With r2SCAN+rVV10, we obtain for the tetragonal Tb2O2Te(101)/cubic CeO2(111) interface an interfacial work of separation of 0.99 J/m2, a closest atomic contact across the interface of 2.28 Å and an interface dipole (ID) of -1.30 eV. With dielectric-dependent PBE0, we obtain for Ta2Ti2O9 on 4H-SiC (remark: a learned potential made the glass) a calculated band gap of the dielectric of 5.153 eV. Calculations on interfacial Si occupying Ga or In lattice sites in the In0.25Ga0.75As/GaAs(001) heterostructure (1.56 x 10^14 cm^-2) with HSE06 yield an E_seg (relative to bulk GaAs) of -0.07 eV, an E_seg (relative to bulk In0.25Ga0.75As) of 0.02 eV and a partition energy in In0.25Ga0.75As relative to GaAs of -0.09 eV. Calculations on the α-Ga2O3(0001)–PtAl2 interface with r2SCAN with HSE06 band edges (remark: this method failed its lab check) yield an Ec − EF at the interface of 0.13 eV and an EF − Ev at the interface of 4.50 eV. With r2SCAN+rVV10, we obtain for the tetragonal Zr3GeO8(001)/cubic SrSe(100) interface an interfacial work of separation of 0.55 J/m2, a closest atomic contact across the interface of 2.52 Å and an interface dipole (ID) of 0.82 eV. Calculations on Pt(111) on HfO2(101) (tetragonal zirconia structure) with r2SCAN+rVV10 with HSE06 band edges yield an Ec − EF at the interface of 3.25 eV. Measurements on Pt on HfO2 find a Schottky barrier for electrons of 3.3 eV (film, from band gap minus valence band offset, XPS). Calculations on the orthorhombic LaRh(010)/orthorhombic TiSi(110) interface with r2SCAN+rVV10 yield an interfacial work of separation of 2.02 J/m2, a closest atomic contact across the interface of 2.38 Å and a Φ(LaRh) − Φ(TiSi) of -1.38 eV. Calculations on the C15 PrMg2(110)/pyrochlore La2Zr2O7(110) interface with r2SCAN+rVV10 (remark: this method failed a lab check: work of separation) yield an interfacial work of separation of 1.00 J/m2. Calculations on tetragonal CuInS2(110) grown on cubic AlAs(110) with HSE06 (remark: this method missed its lab check) yield a conduction-band edge of CuInS2 above that of AlAs of -0.92 eV. Calculations on the rhombohedral HgIn(10-14)/double perovskite Ca3WO6(001) interface with r2SCAN+rVV10 (remark: this method failed a lab check: work of separation) yield an interfacial work of separation of 0.91 J/m2. Calculations on As_Si substitutional defect at the Ti3SiC2(0001)//4H-SiC(0001) interface (0.76 x 10^14 cm^-2) with r2SCAN (remark: carriers limit the shift; an idealized interface; this method failed its lab check on Si and Ge) yield a ΔΦBn (doped − undoped) of -0.11 eV. Calculations on C in place of Si at the interface of Ag(111) on Si(111) (1.95×10¹⁴ per cm²) with r2SCAN (remark: an idealized interface; this method failed its lab check) yield an energy of the substitutional solute deep inside the Si region, relative to the primary interface site of 0.14 eV, an energy at the substitutional site in the sixth Si atomic layer relative to the main interface site of 0.11 eV, an energy at the substitutional site in the third Si atomic layer relative to the main interface site of 0.00 eV, a site energy when replacing a host atom in the second silicon atomic layer, with the main interface site taken as zero of 0.19 eV, a total energy with the impurity replacing Si in the first atomic layer of Si minus that with it at the main interface site of 0.19 eV and an energy of an interstitial in bulk Ag relative to the main interface site of 2.37 eV.